Calculated properties

1. amorphous phase of In-Ga-Zn-O with 10:1:1 cation stoichiometry, In atom (bonded to 6 O at 2.11 to 2.52 Å), defect-free quenched configuration #5: r²SCAN with semicore states (remark: such values missed their lab check, which had only other elements; a learned potential made the glass) nuclear quadrupole interaction constant C_Q(¹¹⁵In) 208 MHz
2. amorphous In2O3, In atom (bonded to 5 O; to 6 O without the defect; 2.64 Å from the defect) at an O vacancy (charge 0; the missing O was bonded to 4 In; nearest metals In at 1.7 Å, In at 2.2 Å, In at 2.3 Å, In at 2.6 Å and In at 3.8 Å): LAK on r²SCAN geometries (remark: such values missed their lab check, which had only other elements; a learned potential made the glass; it may ionize in a larger cell; includes a lasting rearrangement of the glass) nuclear quadrupole interaction constant C_Q(¹¹⁵In) -325 MHz
3. amorphous ternary oxide containing indium and zinc in a mole ratio of 2 to 1, In atom (bonded to 4 O and 1 H; to 5 O without the defect; 1.85 Å from the defect) at interstitial H (charge -1; as H on metal; nearest metals Zn at 1.8 Å, In at 1.9 Å, Zn at 2.3 Å, Zn at 2.9 Å and In at 3.5 Å): LAK on r²SCAN geometries (remark: such values missed their lab check, which had only other elements; a learned potential made the glass; usually not the lowest form at this charge) nuclear quadrupole interaction constant C_Q(¹¹⁵In) 263 MHz
4. amorphous ternary oxide containing indium and zinc in a mole ratio of 1 to 1, In atom (bonded to 6 O; 3.76 Å from the defect) at an O vacancy with one H 4.6 Å away (charge -1; as H on metal; the missing O was bonded to 3 In and 1 Zn; the metals nearest to the vacant site are In at 1.7 Å, In at 2.3 Å, In at 2.5 Å, In at 2.5 Å and Zn at 3.5 Å): HSE06 on r²SCAN geometries (remark: such values missed their lab check, which had only other elements; a learned potential made the glass; it may ionize in a larger cell; metals trap two of the electrons, and in HSE06 such forms are almost never as stable as charge +1) nuclear quadrupole interaction constant C_Q(¹¹⁵In) 248 MHz
5. amorphous ternary oxide containing indium and gallium in a mole ratio of 2 to 1, In atom (bonded to 6 O; to 5 O without the defect; 2.56 Å from the defect) at interstitial H (charge -1; as a hydroxyl; nearest metals In at 2.5 Å, In at 2.6 Å, In at 2.7 Å, Ga at 2.8 Å and Ga at 3.1 Å): HSE06 on r²SCAN geometries (remark: such values missed their lab check, which had only other elements; a learned potential made the glass; metals trap two of the electrons, and in HSE06 such forms are almost never as stable as charge +1; includes a lasting rearrangement of the glass; the sign means little, as η is near 1) nuclear quadrupole interaction constant C_Q(¹¹⁵In) -324 MHz
6. amorphous ternary oxide containing indium and zinc in a mole ratio of 5 to 1, In atom (neighbours O at 2.08, 2.13, 2.18 and 2.24 Å; H at 1.80 Å; nearest metal Zn at 3.10 Å; 1.8 Å from the defect) at two interstitial H from a split H2 (charge 0; as one H on metal and a hydroxyl; the metals nearest to either H are In at 1.8 Å, Zn at 2.3 Å, In at 2.6 Å, In at 2.8 Å and In at 3.2 Å): r²SCAN (remark: such values missed their lab check, which had only other elements; a learned potential made the glass) nuclear quadrupole interaction constant C_Q(¹¹⁵In) 236 MHz, asymmetry parameter η of the electric field gradient tensor 0.59
7. amorphous ternary oxide containing indium and gallium in a mole ratio of 3 to 1, In atom (neighbours O at 2.11, 2.12, 2.14, 2.17, 2.21 and 2.57 Å; nearest metal In at 3.22 Å; 2.6 Å from the defect) at interstitial H (charge +1; as a hydroxyl; nearest metals Ga at 2.4 Å, In at 2.6 Å, In at 2.7 Å, In at 2.8 Å and In at 3.1 Å): HSE06 on r²SCAN geometries (remark: such values missed their lab check, which had only other elements; a learned potential made the glass) nuclear quadrupole interaction constant C_Q(¹¹⁵In) -151 MHz, asymmetry parameter η of the electric field gradient tensor 0.41
8. amorphous ternary oxide containing indium and gallium in a mole ratio of 1 to 2, In atom (bonded to 6 O at 2.02 to 2.43 Å), defect-free quenched configuration #3: LAK on r²SCAN geometries (remark: such values missed their lab check, which had only other elements; a learned potential made the glass) nuclear quadrupole interaction constant C_Q(¹¹⁵In) -225 MHz